optB88-vdW//rev-vdW-DF2 run on HCHO adsorbed on Ru/Si-terminated CsCl-type RuSi(110) (remark: the same calculation in rev-vdW-DF2 missed its lab check) finished: adsorption energy ΔE_ads (exothermic negative) = -1.05 eV, formation energy E_f with respect to gaseous CH₄, H₂O and H₂ = 1.22 eV
ωB97M-V//r2SCAN+rVV10 run on EtNH2 adsorbed on α-quartz SiO2(0001) with 9.7 geminal silanols per nm², coverage 0.70 per nm², intact (remark: the same calculation in r2SCAN+rVV10 missed its lab check) finished: adsorbate binding energy E_b (more negative = stronger binding) = -0.68 eV
rev-vdW-DF2 run on cyclo[CH2CH2CH2CHCH] adsorbed on Mo/Si-terminated tetragonal MoSi2(110) (remark: this method missed its lab check) finished: adsorption energy ΔE_ads (exothermic negative) = -1.19 eV, formation energy (reference species: CH₄(g), H₂(g)) = 3.62 eV
ωB97M-V//r2SCAN+rVV10 run on PhSH adsorbed on Si(100)-(2×1), with one OH and one H on each dimer, and every OH on the same side of the row, coverage 0.85 per nm², intact (remark: not checked against measurements) finished: adsorbate binding energy E_b (more negative = stronger binding) = -0.67 eV
r2SCAN+rVV10 run on HF on F/H-terminated GaN(10-10) (one F atop every surface Ga, one H atop every surface N), coverage 1.01 per nm², intact (remark: not checked against measurements) finished: adsorbate binding energy E_b (more negative = stronger binding) = -0.62 eV
rev-vdW-DF2 run on CO2 adsorbed on bare RuAl(110), coverage 1.00 per nm², intact (remark: the same calculation in r2SCAN+rVV10 missed its lab check) finished: adsorbate binding energy E_b (more negative = stronger binding) = -0.63 eV
RPBE//rev-vdW-DF2 run on H₂ on Ir(111) (remark: the same calculation in rev-vdW-DF2 missed its lab check) finished: adsorption energy ΔE_ads (exothermic negative) = 0.02 eV
RPA@PBEsol//r2SCAN+rVV10 run on H₂O adsorbed on Ge(100)-(2×1) with one OH and one H per dimer, all OH on the same side of the row, coverage 0.78 per nm², intact (remark: not checked against measurements) finished: adsorbate binding energy E_b (more negative = stronger binding) = -0.57 eV
rev-vdW-DF2 run on MoOI on Mo(110) (remark: this method missed its lab check) finished: adsorption energy ΔE_ads (exothermic negative) = -6.57 eV, reaction energy to form it from solid molybdenum and gaseous HI, H₂O and H₂ = -3.14 eV
vdW-DF2 run on MoCl5 adsorbed on Ru(0001), with a quarter layer of O in hcp hollows (2×2), coverage 0.99 per nm², intact (remark: not checked against measurements; at best metastable, as a reacted form is lower in r2SCAN+rVV10) finished: adsorbate binding energy E_b (more negative = stronger binding) = -2.62 eV
ωB97M-V//r2SCAN+rVV10 run on GaEt3 adsorbed on 4H-SiC(0001), with one OH on each top Si atom, coverage 1.02 per nm², intact (remark: not checked against measurements; an idealized termination) finished: adsorbate binding energy E_b (more negative = stronger binding) = -0.82 eV
rev-vdW-DF2//r2SCAN+rVV10 run on Hf(NMe2)4 adsorbed on β-Si3N4(0001) with 6.0 OH and 6.0 NH per nm², coverage 0.67 per nm², intact (remark: not checked against measurements; the surface is metastable, as it has a lower form; at best metastable, as a reacted form is lower in r2SCAN+rVV10) finished: adsorbate binding energy E_b (more negative = stronger binding) = -0.86 eV